formula	space group	method	result
Sc4TiSb5	I4/mmm, #139	r2SCAN	N_3d(E_F) of Sc in states/(eV·Sc atom) 0.28; N_3d(E_F) of Ti in states/(eV·Ti atom) 2.02; N_5s(E_F) of Sb in states/(eV·Sb atom) 0.003; N_5p(E_F) of Sb in states/(eV·Sb atom) 0.12
Zr5VAu2	P-4m2, #115	r2SCAN	N_4d(E_F) of Zr in states/(eV·Zr atom) 0.61; N_3d(E_F) of V in states/(eV·V atom) 0.73; N_5d(E_F) of Au in states/(eV·Au atom) 0.087
YbCdSn	P-62m	r2SCAN	N_5d(E_F) of Yb in states/(eV·Yb atom) 0.11; N_4f(E_F) of Yb in states/(eV·Yb atom) 0.17; N_4d(E_F) of Cd in states/(eV·Cd atom) 0.004; N_5s(E_F) of Sn in states/(eV·Sn atom) 0.020; N_5p(E_F) of Sn in states/(eV·Sn atom) 0.076
KBa2Bi2O7	I4mm	r2SCAN	N_5d(E_F) of Ba in states/(eV·Ba atom) 0.008; N_6s(E_F) of Bi in states/(eV·Bi atom) 0.16; N_6p(E_F) of Bi in states/(eV·Bi atom) 0.024; N_2p(E_F) of O in states/(eV·O atom) 0.11
Sr2Mn3Sb2O2	I4/mmm, #139	r2SCAN	N_4d(E_F) of Sr in states/(eV·Sr atom) 0.11; N_3d(E_F) of Mn in states/(eV·Mn atom) 0.44; N_5s(E_F) of Sb in states/(eV·Sb atom) 0.002; N_5p(E_F) of Sb in states/(eV·Sb atom) 0.010; N_2p(E_F) of O in states/(eV·O atom) 0.057
Lu5Si3C	P63/mcm, #193	r2SCAN	N_5d(E_F) of Lu in states/(eV·Lu atom) 0.60; N_4f(E_F) of Lu in states/(eV·Lu atom) 0.009; N_3p(E_F) of Si in states/(eV·Si atom) 0.48; N_2p(E_F) of C in states/(eV·C atom) 0.61
IrCu2Al4	Cmmm, #65	r2SCAN	N_5d(E_F) of Ir in states/(eV·Ir atom) 0.39; N_3d(E_F) of Cu in states/(eV·Cu atom) 0.078; N_3p(E_F) of Al in states/(eV·Al atom) 0.20
CoPt5Sb	P4/mmm, #123	r2SCAN	N_3d(E_F) of Co in states/(eV·Co atom) 0.45; N_5d(E_F) of Pt in states/(eV·Pt atom) 0.41; N_5s(E_F) of Sb in states/(eV·Sb atom) 0.036; N_5p(E_F) of Sb in states/(eV·Sb atom) 0.25
Ca2Ir3GaGe4	P-4m2, #115	r2SCAN	N_3d(E_F) of Ca in states/(eV·Ca atom) 0.36; N_5d(E_F) of Ir in states/(eV·Ir atom) 0.68; N_4s(E_F) of Ga in states/(eV·Ga atom) 0.060; N_4p(E_F) of Ga in states/(eV·Ga atom) 0.21; N_4s(E_F) of Ge in states/(eV·Ge atom) 0.036; N_4p(E_F) of Ge in states/(eV·Ge atom) 0.41
MnCo4Al5	P4/mmm, #123	r2SCAN	N_3d(E_F) of Mn in states/(eV·Mn atom) 0.67; N_3d(E_F) of Co in states/(eV·Co atom) 0.37; N_3p(E_F) of Al in states/(eV·Al atom) 0.11
RuOI2	Immm, #71	r2SCAN+rVV10	N_4d(E_F) of Ru in states/(eV·Ru atom) 0.17; N_2p(E_F) of O in states/(eV·O atom) 0.024; N_5p(E_F) of I in states/(eV·I atom) 0.12
LaHfNi2Al4	Amm2	r2SCAN	N_5d(E_F) of La in states/(eV·La atom) 0.54; N_4f(E_F) of La in states/(eV·La atom) 0.055; N_5d(E_F) of Hf in states/(eV·Hf atom) 0.84; N_3d(E_F) of Ni in states/(eV·Ni atom) 0.26; N_3p(E_F) of Al in states/(eV·Al atom) 0.24
V3Ru	Fm-3m, #225	r2SCAN	N_3d(E_F) of V in states/(eV·V atom) 0.48; N_4d(E_F) of Ru in states/(eV·Ru atom) 0.26
TiV2Ir	P42/mmc, #131	r2SCAN	N_3d(E_F) of Ti in states/(eV·Ti atom) 0.61; N_3d(E_F) of V in states/(eV·V atom) 0.66; N_5d(E_F) of Ir in states/(eV·Ir atom) 0.24
Sr2Au6SnSi	Pmmn, #59	r2SCAN	N_4d(E_F) of Sr in states/(eV·Sr atom) 0.47; N_5d(E_F) of Au in states/(eV·Au atom) 0.056; N_5s(E_F) of Sn in states/(eV·Sn atom) 0.093; N_5p(E_F) of Sn in states/(eV·Sn atom) 0.26; N_3p(E_F) of Si in states/(eV·Si atom) 0.30
Cu3Co3Se8	R-3m, #166	r2SCAN	N_3d(E_F) of Cu in states/(eV·Cu atom) 0.34; N_3d(E_F) of Co in states/(eV·Co atom) 0.43; N_4p(E_F) of Se in states/(eV·Se atom) 0.52
Hf3Ti2Ge3	P63/mcm	r2SCAN	N_5d(E_F) of Hf in states/(eV·Hf atom) 0.43; N_3d(E_F) of Ti in states/(eV·Ti atom) 0.88; N_4s(E_F) of Ge in states/(eV·Ge atom) 0.004; N_4p(E_F) of Ge in states/(eV·Ge atom) 0.058
Ti3Fe4Ge4	Immm, #71	r2SCAN	N_3d(E_F) of Ti in states/(eV·Ti atom) 0.91; N_3d(E_F) of Fe in states/(eV·Fe atom) 0.59; N_4s(E_F) of Ge in states/(eV·Ge atom) 0.005; N_4p(E_F) of Ge in states/(eV·Ge atom) 0.13
NbVMo	I4mm, #107	r2SCAN	N_4d(E_F) of Nb in states/(eV·Nb atom) 0.73; N_3d(E_F) of V in states/(eV·V atom) 1.12; N_4d(E_F) of Mo in states/(eV·Mo atom) 0.71
VCrAlC	P-6m2	r2SCAN	N_3d(E_F) of V in states/(eV·V atom) 0.78; N_3d(E_F) of Cr in states/(eV·Cr atom) 0.77; N_3p(E_F) of Al in states/(eV·Al atom) 0.072; N_2p(E_F) of C in states/(eV·C atom) 0.051
Ag2Ga4Al3	P-1, #2	r2SCAN	N_4d(E_F) of Ag in states/(eV·Ag atom) 0.060; N_4s(E_F) of Ga in states/(eV·Ga atom) 0.10; N_4p(E_F) of Ga in states/(eV·Ga atom) 0.23; N_3p(E_F) of Al in states/(eV·Al atom) 0.24
Ba2Au3Al4Ge	P-4m2, #115	r2SCAN	N_5d(E_F) of Ba in states/(eV·Ba atom) 0.68; N_5d(E_F) of Au in states/(eV·Au atom) 0.090; N_3p(E_F) of Al in states/(eV·Al atom) 0.54; N_4s(E_F) of Ge in states/(eV·Ge atom) 0.083; N_4p(E_F) of Ge in states/(eV·Ge atom) 0.39
V2PdN	R3m, #160	r2SCAN	N_3d(E_F) of V in states/(eV·V atom) 0.88; N_4d(E_F) of Pd in states/(eV·Pd atom) 0.38; N_2p(E_F) of N in states/(eV·N atom) 0.043
DyMn2Ge2	I4/mmm	r2SCAN	N_5d(E_F) of Dy in states/(eV·Dy atom) 0.65; N_3d(E_F) of Mn in states/(eV·Mn atom) 0.60; N_4s(E_F) of Ge in states/(eV·Ge atom) 0.029; N_4p(E_F) of Ge in states/(eV·Ge atom) 0.18